Computed values

PBE+D2 predicts that Be$_3$CS (P3m1) has a mean electronic relative permittivity of 8.542. PBE predicts that LiCuO (Cmme) has a mean electronic relative permittivity of 5.197. r2SCAN+D3(BJ) predicts that ordered In$_{0.5}$Al$_{1.5}$O$_3$ (R$\bar{3}$) has a mean electronic relative permittivity of 3.254, a long-wavelength refractive index (mean over directions) of 1.804 and a birefringence (extraordinary less ordinary index) of -0.098. In the lab, unstrained SiO2 (amorphous) shows an electronic permittivity of 2.13 (293 K, square of refractive index). PBEsol gives stishovite (SiO$_2$) (shear strain of +1.2% between the [001] and [100] directions) a mean electronic relative permittivity of 3.511. PBE gives BaSnHfTiO6 (F-43m) a mean electronic relative permittivity of 6.875. r2SCAN gives GeHf$_5$N$_8$ (I$\bar{4}$) a mean electronic relative permittivity of 7.637 and a long-wavelength refractive index (mean over directions) of 2.764. PBE+D3(BJ) predicts that RbOH (P21/m) has a mean electronic relative permittivity of 2.484 and a long-wavelength refractive index (mean over directions) of 1.576. r2SCAN gives MgScGaSnN4 (Pm) (+3.6% biaxial strain in the (100) plane, other dimensions held) a mean electronic relative permittivity of 6.031. r2SCAN gives ordered W$_{0.5}$Mo$_{0.5}$Te$_2$ (Pmma) (remark: doubtful) a mean electronic relative permittivity of 15.47. PBE gives Al$_6$P$_5$N (P31m) a mean electronic relative permittivity of 8.250, a long-wavelength refractive index (mean over directions) of 2.872 and a lowest optical phonon at the zone centre (negative if imaginary) of 113.3 cm⁻¹. In the lab, unstrained AlP (F-43m) shows an electronic permittivity of 7.5 (300 K) and a refractive index of 3.03 (near band-gap wavelength). PBE predicts that zincblende AlP (F$\bar{4}$3m) (-1.6% strain applied along the [110] axis) has a mean electronic relative permittivity of 8.079 and a long-wavelength refractive index (mean over directions) of 2.842. PBEsol gives ordered Sn$_{0.1}$Si$_{0.9}$ (I$\bar{4}$) (remark: doubtful) a mean electronic relative permittivity of 14.36 and a long-wavelength refractive index (mean over directions) of 3.789. PBEsol predicts that In3AlP4 (R3m) (+2% biaxial strain in the (0001) plane) (remark: doubtful) has a mean electronic relative permittivity of 10.85 and a long-wavelength refractive index (mean over directions) of 3.294. When Si3N4 (amorphous) is measured, the refractive index is 2.05 (298 K). When Si3N4 (phase not stated) is measured, the electronic permittivity is 4. r2SCAN predicts that willemite-II Si$_3$N$_4$ has a mean electronic relative permittivity of 4.386, a long-wavelength refractive index (mean over directions) of 2.094 and a birefringence (extraordinary less ordinary index) of 0.000. PBE+D3(BJ) gives AlBNP (P$\bar{6}$m2) (-2.4% (0001) biaxial strain) (remark: doubtful) a mean electronic relative permittivity of 11.64. Experiment gives unstrained AlAs (F-43m) a refractive index of 3.2 (300 K). Experiment gives unstrained AlAs (zincblende, F-43m) an electronic permittivity of 8.16. r2SCAN predicts that AlAs (in the AlP lattice) has a mean electronic relative permittivity of 7.909, a long-wavelength refractive index (mean over directions) of 2.812 and a birefringence (extraordinary less ordinary index) of 0.000.